{"compound": "Si-C bond breaking by F⁻ in the water-solvated Si(OH)2F-CH3 cluster model of a low-dielectric-constant organosilicate", "system": "plus 3 explicit H2O, etchant conc. 1 M, proceeding associatively", "method": "ωB97M-V/C-PCM//B3LYP-D4", "remark": "this method missed its lab check; the change with temperature is unreliable", "log10 of the reaction rate per bond in 1/s from the Eyring equation at 80 °C with 1 M etchant": -13.0}
{"compound": "Si–O bond cleavage in Si(OH)3-OSn(OH)3 (tin silicate cluster model) by HF2⁻ in aqueous solution", "system": "plus 3 explicit H2O, etchant conc. 1 M, proceeding associatively", "method": "r2SCAN-D4/SMD//B3LYP-D4", "remark": "this method missed its lab check; the change with temperature is unreliable; the metal has fewer neighbors than in many solids, so may react far more easily than its film; the metal may hold too few waters; forms with a further bridge, which can be much lower, were left out", "log10 of the reaction rate per bond in 1/s from the Eyring equation at 80 °C with 1 M etchant": 5.8}
{"compound": "the aqueous cleavage of the Si-N bond of Si(NH2)2F-NHSiH3 (a cluster model of silicon nitride) by F⁻", "system": "6 further explicit waters, etchant at 1 mol/L, associative path", "method": "r2SCAN-D4/SMD//B3LYP-D4", "remark": "this method missed its lab check; the change with temperature is unreliable; probably overstates the barrier, as another protonated group would leave first; ωB97M-V's Si-N barriers are far below those from measured etch rates", "log10 of the reaction rate per bond in 1/s from the Eyring equation at 80 °C with 1 M etchant": 4.5}
{"compound": "aqueous-phase oxidation of SiH2(OH)-SnH3 (a model cluster for SiGeSn) with H2O2 at the Si-Sn bond", "system": "3 additional explicit water molecules, 1 M etchant, stepwise oxidation", "method": "ωB97M-V/C-PCM//B3LYP-D4", "remark": "this method missed its lab check; the change with temperature is unreliable; a lower path may exist", "log10 of the reaction rate per bond in 1/s from the Eyring equation at 80 °C with 1 M etchant": -1.1}
{"compound": "Si–N bond cleavage in Si(NH2)3-N(CH3)2 (a cluster model of SiCN) by HF in aqueous solution", "system": "plus 3 explicit H2O, etchant conc. 1 M, proceeding associatively", "method": "r2SCAN-D4/SMD//B3LYP-D4", "remark": "this method missed its lab check; the change with temperature is unreliable; ωB97M-V's Si-N barriers are far below those from measured etch rates", "log10 of the reaction rate per bond in 1/s from the Eyring equation at 80 °C with 1 M etchant": 8.9}
{"compound": "the aqueous cleavage of the P-O bond of PO(OH)2-OSi(OH)3 (a cluster model of phosphosilicate glass) by OH⁻", "system": "3 further explicit waters, etchant at 1 mol/L, direct path with no adduct", "method": "ωB97M-V/C-PCM//B3LYP-D4", "remark": "this method missed its lab check; the change with temperature is unreliable", "log10 of the reaction rate per bond in 1/s from the Eyring equation at 80 °C with 1 M etchant": -6.0}
{"compound": "the aqueous cleavage of the Si-O bond of Si(OH)3-OSO2OH (a cluster model of SiO2 in sulfuric acid) by OH⁻", "system": "3 further explicit waters, etchant at 1 mol/L, associative path", "method": "LC-ωPBE-D3(BJ)/SMD//B3LYP-D4", "remark": "this method missed its lab check; the change with temperature is unreliable", "log10 of the reaction rate per bond in 1/s from the Eyring equation at 80 °C with 1 M etchant": 6.9}
{"compound": "the aqueous cleavage of the Si-N bond of SiCl(OH)2-NHSiH3 (a cluster model of nitride with leftover Cl) by acid hydrolysis with H3O⁺", "system": "3 further explicit waters, etchant at 1 mol/L, associative path", "method": "DLPNO-CCSD(T)/CBS//B3LYP-D4 plus ωB97M-V/SMD solvation", "remark": "this method missed its lab check; the change with temperature is unreliable; ωB97M-V's Si-N barriers are far below those from measured etch rates", "log10 of the reaction rate per bond in 1/s from the Eyring equation at 80 °C with 1 M etchant": 2.9, "log10 of the reaction rate per bond in 1/s from the Eyring equation at 160 °C with 1 M etchant": 3.0}
{"compound": "Zr–N bond-breaking reaction of Zr(OH)3-NH2 (a cluster representing an oxidized zirconium nitride surface) with F⁻ in water", "system": "explicit solvation by 3 further H2O, 1 mol dm⁻³ etchant, mechanism in which the metal first coordinates the new ligand", "method": "DLPNO-CCSD(T)/CBS//B3LYP-D4 plus ωB97M-V/SMD solvation", "remark": "this method missed its lab check; the change with temperature is unreliable; the metal has fewer neighbors than in many solids, so may react far more easily than its film; the metal may hold too few waters; ωB97M-V's barriers on metals are below measured ones", "log10 of the reaction rate per bond in 1/s from the Eyring equation at 80 °C with 1 M etchant": 6.4}
{"compound": "aqueous cleavage of the Si-Si bond of SiH3-SiH3 (a cluster model of silicon) by HF2⁻ with NH4⁺", "system": "3 extra explicit H2O, [preassociated etchant] = 1 M, associative mechanism", "method": "PBE0-D3(BJ)/SMD//B3LYP-D4", "remark": "this method missed its lab check; the change with temperature is unreliable", "log10(k_Eyring/s⁻¹) per bond at 80 °C with 1 mol/L pre-associated etchant": -3.7}
{"compound": "hydrolytic cleavage of the silicon–oxygen bond of the SiO2 model compound Si(OH)3-OSiH3 by H2O in an aqueous medium", "system": "microsolvated by 3 additional waters, in pure water, associative channel", "method": "r2SCAN-D4/SMD//B3LYP-D4", "remark": "this method missed its lab check; the change with temperature is unreliable", "log10 of the Eyring rate constant per bond (s⁻¹) in pure water at 80 °C": 0.6, "log10 of the Eyring rate constant per bond (s⁻¹) in pure water at 160 °C": 1.0}
{"compound": "aqueous oxidation of the Ge-Ge bond of GeH2(GeH3)-GeH3 (a cluster model of germanium) by H2O2 with HF", "system": "1 mol dm⁻³ preassociated etchant, 3 further water molecules treated explicitly, oxidation in one elementary step", "method": "LC-ωPBE-D3(BJ)/SMD//B3LYP-D4", "remark": "this method missed its lab check; the change with temperature is unreliable; B3LYP-D4 and ωB97M-V disagree, so the saddle may be misplaced; ωB97M-V's barriers for Ge and SiGe are far above those from measured etch rates", "log10(k_Eyring/s⁻¹) per bond at 80 °C with 1 mol/L pre-associated etchant": -17.6}
{"compound": "In-O bond breaking by HF(aq) plus H3O⁺(aq) in In2O3 modeled as an In(OH)F(H2O)-OIn(OH)2(H2O) cluster", "system": "explicit solvation by 3 extra waters, 1 molar etchant in preassociated form, bond from metal to entering group formed first", "method": "LC-ωPBE-D3(BJ)/SMD//B3LYP-D4", "remark": "this method missed its lab check; the change with temperature is unreliable; the metal has fewer neighbors than in many solids, so may react far more easily than its film; the metal may hold too few waters; ωB97M-V's barriers on metals are below measured ones; forms with a further bridge, which can be much lower, were left out", "log10(k_Eyring/s⁻¹) per bond at 80 °C with 1 mol/L pre-associated etchant": 6.1}
{"compound": "the aqueous cleavage of the Hf-N bond of Hf(NH2)3-NHHf(NH2)3 (a cluster model of a nitrogen-rich nitride of Hf) by HF", "system": "3 further explicit waters, etchant at 1 mol/L, a path on which the metal first binds the new group", "method": "r2SCAN-D4/SMD//B3LYP-D4", "remark": "this method missed its lab check; the change with temperature is unreliable; the metal has fewer neighbors than in many solids, so may react far more easily than its film; the metal may hold too few waters; ωB97M-V's barriers on metals are below measured ones; forms with a further bridge, which can be much lower, were left out", "log10 of the reaction rate per bond in 1/s from the Eyring equation at 80 °C with 1 M etchant": 6.8}
{"compound": "Si–O bond cleavage in Si(OSiH3)2F-OSiH3 (a cluster model of SiO2) by F⁻ in aqueous solution", "system": "plus 3 explicit H2O, etchant conc. 1 M, proceeding associatively", "method": "PBE0-D3(BJ)/SMD//B3LYP-D4", "remark": "this method missed its lab check; the change with temperature is unreliable", "log10 of the reaction rate per bond in 1/s from the Eyring equation at 80 °C with 1 M etchant": -1.5}
{"compound": "Si–O bond cleavage in the silicon oxynitride cluster model Si(NHSiH3)2(OH)-OSiH3 by F⁻ in aqueous solution", "system": "plus 3 explicit H2O, etchant conc. 1 M, proceeding associatively", "method": "LC-ωPBE-D3(BJ)/SMD//B3LYP-D4", "remark": "this method missed its lab check; the change with temperature is unreliable", "log10 of the reaction rate per bond in 1/s from the Eyring equation at 80 °C with 1 M etchant": -0.9}
{"compound": "hydrolytic cleavage of the silicon–tin bond of the SiGeSn model compound SiF3-SnH3 by H2O in an aqueous medium", "system": "microsolvated by 3 additional waters, in pure water, associative channel", "method": "DLPNO-CCSD(T)/CBS//B3LYP-D4 plus ωB97M-V/SMD solvation", "remark": "this method missed its lab check; the change with temperature is unreliable", "log10 of the Eyring rate constant per bond (s⁻¹) in pure water at 80 °C": 1.8, "log10 of the Eyring rate constant per bond (s⁻¹) in pure water at 160 °C": 2.2}
{"compound": "the aqueous cleavage of the Si-Si bond of Si(OH)3-SiH2OH (a cluster model of silicon) by water", "system": "3 further explicit waters, in pure water, associative path", "method": "DLPNO-CCSD(T)/CBS//B3LYP-D4 plus ωB97M-V/SMD solvation", "remark": "this method missed its lab check; the change with temperature is unreliable", "log10 of the Eyring rate constant per bond (s⁻¹) in pure water at 80 °C": -6.8, "log10 of the Eyring rate constant per bond (s⁻¹) in pure water at 160 °C": -5.0}
{"compound": "Sc–N bond cleavage in Sc(OH)2(H2O)-NHSc(OH)2(H2O) (a cluster model of ScN) by HCl in aqueous solution", "system": "explicit solvation by 3 extra waters, 1 molar etchant in preassociated form, bond from metal to entering group formed first", "method": "PBE0-D3(BJ)/SMD//B3LYP-D4", "remark": "this method missed its lab check; the change with temperature is unreliable; the metal has fewer neighbors than in many solids, so may react far more easily than its film; the metal may hold too few waters; ωB97M-V's barriers on metals are below measured ones; forms with a further bridge, which can be much lower, were left out", "log10(k_Eyring/s⁻¹) per bond at 80 °C with 1 mol/L pre-associated etchant": 4.5}
{"compound": "scission of the Si-N bond of Si(OH)3-NHSiH3 (a Si3N4 model cluster) by OH⁻ in aqueous solution", "system": "plus 3 explicit H2O, etchant conc. 1 M, proceeding associatively", "method": "LC-ωPBE-D3(BJ)/SMD//B3LYP-D4", "remark": "this method missed its lab check; the change with temperature is unreliable; ωB97M-V's Si-N barriers are far below those from measured etch rates", "log10 of the reaction rate per bond in 1/s from the Eyring equation at 80 °C with 1 M etchant": 3.7}
{"compound": "the aqueous cleavage of the Si-Ge bond of SiH2(GeH3)-GeH3 (a cluster model of SiGe) by water (helped by NH3)", "system": "3 further explicit waters, etchant at 1 mol/L, direct path with no adduct", "method": "PBE0-D3(BJ)/SMD//B3LYP-D4", "remark": "this method missed its lab check; the change with temperature is unreliable; ωB97M-V's barriers for Ge and SiGe are far above those from measured etch rates", "log10 of the reaction rate per bond in 1/s from the Eyring equation at 80 °C with 1 M etchant": 0.6}
{"compound": "Si–O bond cleavage in Si(OH)3-OSiF3 (a cluster model of SiO2) by H3PO4 in aqueous solution", "system": "plus 3 explicit H2O, etchant conc. 1 M, proceeding associatively", "method": "ωB97M-V/C-PCM//B3LYP-D4", "remark": "this method missed its lab check; the change with temperature is unreliable", "log10 of the reaction rate per bond in 1/s from the Eyring equation at 80 °C with 1 M etchant": 1.0, "log10 of the reaction rate per bond in 1/s from the Eyring equation at 160 °C with 1 M etchant": 1.1}
{"compound": "aqueous cleavage of the Si-Si bond of Si(AsH2)(SiH3)(OH)-SiH3 (a cluster model of silicon with arsenic) by HF2⁻", "system": "plus 3 explicit H2O, etchant conc. 1 M, proceeding associatively", "method": "LC-ωPBE-D3(BJ)/SMD//B3LYP-D4", "remark": "this method missed its lab check; the change with temperature is unreliable", "log10 of the reaction rate per bond in 1/s from the Eyring equation at 80 °C with 1 M etchant": -2.5}
{"compound": "aqueous oxidation of the Si-Si bond of Si(SiH3)2(OH)-SiH3 (a cluster model of silicon) by H2O2 with F⁻", "system": "3 extra explicit H2O, preassociated etchant at 1 mol/L, multistep oxidation", "method": "r2SCAN-D4/SMD//B3LYP-D4", "remark": "this method missed its lab check; the change with temperature is unreliable", "log10(k_Eyring/s⁻¹) per bond at 80 °C with 1 mol/L pre-associated etchant": 3.5}